DFT results

crystal  space group  functional  remark  formation energy [eV per atom]
CsInBr3  Imm2  SG4  doubtful: it includes the strain energy of another functional's geometry  -1.26
PdAu2Sn4  R-3m  SevenNet-0 (machine-learned potential)  doubtful: it relaxed to a cell whose proportions differ from the given one's by over 8%  -0.28
CrAgSe4  P2/m  MACE-MPA-0 (machine-learned potential)  -  -0.22
Ba4Tl3InAs4  Cm  optPBE-vdW  -  -0.78
La2Ti2O7 (lanthanum dititanate)  C2/m  r2SCAN  -  -3.60
Ir6SnPb5  R32  PET-OMAD-S (machine-learned potential)  -  0.23
Mg3AuGa3Ge2  P-62m  MACE-MPA-0 (machine-learned potential)  -  -0.22
CsRbMg2Bi2  P4mm  r2SCAN-L  -  -0.56
Cu2CdSiTe3Se  Cm  PBEsol  -  -0.18
Y2O2IBr  C2/m  HSE06+D3(BJ)  -  -3.19
Ca3Nb2O8  C2/m  r2SCAN  -  -3.12
ZrSnPtS6  P3m1  LDA  doubtful: it includes the strain energy of another functional's geometry  -0.91
SnSi3Ge4  P3m1  PET-OMat-S (machine-learned potential)  -  0.08
NaSrP  F-43m  optB88-vdW  -  -0.96
AlB3N3As  Cm  HSE06  doubtful: it includes the strain energy of another functional's geometry  -0.55
MgY3O  Pm-3m  SCAN  doubtful: it includes the strain energy of another functional's geometry  -1.35
Pb5ZnSe6  C2/m  optPBE-vdW  -  -0.55
FeGa2Se4  I-4  r2SCAN  doubtful: it includes the strain energy of another functional's geometry  -0.59
La2Pd4Pt3AuAg2  Pm  HSE06  -  -0.74
Sc3SiC  Pm-3m  r2SCAN  -  -0.83
Ba2ZrTiSe6  Fm-3m  LDA  -  -1.55
InAsS3  C2/m  HSE06+D3(BJ)  -  -0.40
Y4PNS2  P2/m  PET-OMat-S (machine-learned potential)  -  -1.85
Hf2AuCu  P4/mmm  PET-OMAD-S (machine-learned potential)  -  -0.29
La2Rh3Ni  R-3m  PBEsol  -  -0.62
Zr2AgGa  Pmm2  PET-MAD-S 1.6 (machine-learned potential)  doubtful  -0.27
ZnNi2Cu3  P6/mmm  HSE06  -  0.16
TaRu2Cu  Fm-3m  BEEF-vdW  -  -0.10
CoCu7  Fm-3m  HSE06  not the ground state; doubtful  0.00
SrAlAgSn2  I-4m2  HSE06  doubtful: it includes the strain energy of another functional's geometry  -0.31
W3Ti  Pm-3n  HSE06  doubtful: it includes the strain energy of another functional's geometry  0.13
BaSrGaGe  Amm2  MS-B86bl  -  -0.52